Task: estimate the DFT (PBE) result for orthorhombic CoCuC2 (space group #38) (at 4.5 gigapascals) (remark: doubtful: the run may have ended in a false, metastable or unconverged electronic or spin state).
Answer: lattice constant a 2.512 Å, lattice constant b 3.745 Å, lattice constant c 7.060 Å, density 7.327 g/cm³, mean distance to the nearest neighbour 1.719 Å and shortest distance from C to its first shell of neighbours 1.468 Å

Task: estimate the DFT (PBE) result for Si8C7Ge (space group Pm).
Answer: volume 11.5 Å³/atom

Q: What does MACE-MPA-0 (machine-learned potential) give for WMo3Ru4 (space group P-6m2)?
A: The lowest optical phonon at the zone centre (negative if imaginary) is 42.71 cm⁻¹.

Q: What does DFT (PBEsol) give for monoclinic IrRhCo2 (space group #10)?
A: The density of states within about 0.2 eV of the Fermi level is 1.491 states/eV per atom, the spin polarisation near the Fermi level is -42.15 % and the largest spin moment on one atom is 1.832 μB.